Crystal & Symmetry & System & Method & Remark & Result \\
\hline
PtNi3SiGe3 & Pm & -2.4% biaxial strain in the (001) plane & PBE & - & density of states within about 0.2 eV of the Fermi energy 0.347 states/eV per atom \\
cubic CaRh₂ & Fd3̄m & - & PBE & - & density of states within about 0.2 eV of the Fermi energy 1.089 states/eV per atom \\
Zr₂SSe₂Te & - & ultrathin sheet, -1% biaxial strain in its plane & WC & doubtful & density of states within about 0.2 eV of the Fermi energy 0.148 states/eV per atom \\
orthorhombic Nb₂CSi & Pmmn & - & PBE & - & density of states within about 0.2 eV of the Fermi energy 0.594 states/eV per atom \\
B1 zirconium(IV) carbide & - & at 10 GPa & LDA & - & density of states within about 0.2 eV of the Fermi energy 0.148 states/eV per atom \\
orthorhombic Ni₂W₃ & Immm & - & AM05 & - & density of states within about 0.2 eV of the Fermi energy 0.709 states/eV per atom \\
tetragonal BaNi₂P₂ & I4/mmm & on the lattice of BaIr2P2 & PBEsol & - & density of states within about 0.2 eV of the Fermi energy 0.757 states/eV per atom \\
Zr3ZnN & Cmcm & - & PBEsol & - & density of states within about 0.2 eV of the Fermi energy 0.668 states/eV per atom \\
HgPbSe2 & P4mm & at 2 GPa & vdW-DF-cx & doubtful & density of states within about 0.2 eV of the Fermi energy 0.236 states/eV per atom; ⟨v_F⟩ 6.781 10⁵ m/s \\
tetragonal CoAgAl₂ & P4/mmm & -2% biaxial strain in the (001) plane & WC & - & density of states within about 0.2 eV of the Fermi energy 0.353 states/eV per atom; near-E_F spin polarization 19.76 %; maximum local spin moment 0.457 Bohr magnetons \\
cubic ZrRh & Pm3̄m & - & PBE & - & density of states within about 0.2 eV of the Fermi energy 0.967 states/eV per atom; ⟨v_F⟩ 5.403 10⁵ m/s \\
ZrRuN2 & P-6m2 & - & TPSS & - & density of states within about 0.2 eV of the Fermi energy 0.688 states/eV per atom \\